Simulation summary

With DFT (PBE), we obtain for hexagonal Ta2Ga intermetallic (P63/mmc, No. 194) a volume of 17.1 Å³ per atom. Calculations on hexagonal Pd6GeSi2 (P-6, No. 174) (uniaxial strain ∥ [0001]: -0.75%) with DFT (PBE) yield a volume of 14.8 Å³ per atom. Calculations on rocksalt barium oxide (Fm-3m, No. 225) with rigid-ion Morse (force field) yield a volume of 20.8 Å³ per atom. With MACE-MPA-0 (machine-learned potential), we obtain for orthorhombic CuInOS (Pmm2, No. 25) (remark: without LO-TO splitting) a highest zone-center phonon of 442 cm⁻¹. Calculations on rhombohedral lanthanum iron aluminum oxide La2FeAlO6 (R-3, No. 148) (+2.4% uniaxial deformation along [1-100], cell otherwise fixed) with PET-OMat-S (machine-learned potential) yield an energy relative to the unstrained cell of 0.640 meV/atom and a uniaxial stress, positive in tension of 2.848 GPa. With DFT (r2SCAN), we obtain for In5GaAl2N8 (Cm) (-3.6% biaxial strain in the (001) plane) a hole mass (harmonic mean over directions) of 0.397 m_e, an energy relative to the unstrained cell of 32.06 meV/atom and a mean in-plane stress, positive in tension of -10.59 GPa. Calculations on ZrTiO4 (Pmn21) with DFT (PBEsol) yield a volume of 18.8 Å³ per atom. With SevenNet-l3i5 (machine-learned potential), we obtain for SnSi5C4Ge2 (Cm) a lowest optical phonon at the zone centre (negative if imaginary) of 75.70 cm⁻¹. Calculations on monoclinic cadmium manganese telluride CdMnTe2 (Cm, No. 8) (sheared by +1.5% between the [100] and [010] axes) with RPBE yield a magnetic moment of 0.00 μB per atom. With DFT (PBE), we obtain for gallium phosphide (GaP) (same cell size and shape as GaAs) (remark: doubtful) a static dielectric constant of 17.5. In the lab, unstrained GaP (zincblende, F-43m) shows a static permittivity of 11.1 (298 K). With DFT (PBE), we obtain for NaCl-type titanium monosulfide a theoretical band gap of 0.00 eV. With r2SCAN+rVV10, we obtain for orthorhombic InB3N4 (Pmm2, No. 25) a density of states within about 0.2 eV of the Fermi level of 0.112 states/eV per atom. Calculations on tetragonal sodium silver selenide NaAgSe (P4/nmm, No. 129) (biaxially strained by -0.75% in the (001) plane) with PBE+D3(BJ) yield a volume of 20.7 Å³ per atom. With PBE+U, we obtain for monoclinic strontium chromium oxide SrCr2O5 (C2/m, No. 12) a lattice constant a of 16.49 Å, a lattice constant b of 3.836 Å, a lattice constant c of 9.418 Å and a β of the conventional cell of 101.7 °. With DFT-LDA, we obtain for bcc Fe (Im-3m) a magnetic moment of 1.99 μB per atom. In experiments on it, the saturation moment per atom is 2.221 μB (0 K). With PBE+D3(BJ), we obtain for W4S3Se5 (P3m1) (+1% biaxial strain in the (0001) plane) a strain normal to the (0001) plane of -0.351 %. Calculations on a 2D slab of manganese(II) bromide (MnBr2) with DFT (r2SCAN) (remark: not the ground state) yield an ionization energy of 6.54 eV. Calculations on Na6SiTe (P-6m2) with PET-OMat-S (machine-learned potential) (remark: without LO-TO splitting) yield a highest zone-center phonon of 227 cm⁻¹. With DFT (PBEsol), we obtain for a 2D slab of SnBiSbTe4 (uniaxially strained in-plane by +3%, normal to a shortest lattice vector, remaining dimensions unchanged) a hole mass (harmonic mean over directions) of 0.401 m_e. Calculations on gallium antimonide (GaSb) with DFT (PBEsol) yield a bulk modulus of 52 GPa. Experiment gives it a bulk modulus of 57 GPa (zincblende). Calculations on Hf2AlC3 (P-3m1) with DFT (PBEsol) yield a theoretical band gap of 0.00 eV. Calculations on α-cadmium sulfate (Pmn21, No. 31) with HSE03 yield a theoretical smallest direct gap of 5.289 eV. With DFT (PBEsol), we obtain for tetragonal sodium nickel chloride Na2NiCl4 (I41/amd, No. 141) (magnetic ordering: ferromagnetic) a magnetic moment of 0.29 μB per atom. With SCAN, we obtain for B2 PdMn (Pm-3m, No. 221) (remark: doubtful) a density of states within about 0.4 eV of the Fermi level of 0.471 states/eV per atom. Calculations on a sheet of As2SeS2 (+2% biaxial strain in its plane) with BLYP (remark: doubtful) yield a hole mass (harmonic mean over directions) of 1.508 m_e. Calculations on tetragonal ordered Sn0.1Si0.4Ge0.5 (I-4, No. 82) (uniaxial strain ∥ [001]: -1%) with PET-MAD-S 1.6 (machine-learned potential) yield a volume of 22.6 Å³ per atom. Calculations on hexagonal barium lead manganese oxide BaPbMn2O6 (P-6m2, No. 187) with DFT-LDA (remark: doubtful: it includes the strain energy of another functional's geometry) yield a formation energy of -2.24 eV per atom. With AM05, we obtain for 4H-gold (P63/mmc, No. 194) a density of states within about 0.2 eV of the Fermi level of 0.294 states/eV per atom. Calculations on tetragonal palladium indium silicide PdInSi (I4mm, No. 107) with PET-OMat-S (machine-learned potential) (remark: without LO-TO splitting) yield a highest zone-center phonon of 237 cm⁻¹. With hybrid DFT (HSE06), we obtain for tetragonal lithium gold rhenium oxide LiAuRe2O8 (I-4, No. 82) a theoretical band gap of 2.42 eV. Calculations on monoclinic sodium scandium bismuth antimonide NaScBi2Sb2 (Pm, No. 6) with AM05 (remark: doubtful) yield a density of states at the Fermi level of 0.503 states/eV per atom. With DFT (PBE), we obtain for a 2D slab of antimony selenide (Sb2Se3) a mean distance to the nearest neighbour of 2.695 Å, a height between the outermost atoms of 5.860 Å, a lattice constant a of 4.036 Å, a lattice constant b of 10.51 Å and a mean distance from the Se site to its first shell of neighbours of 2.748 Å.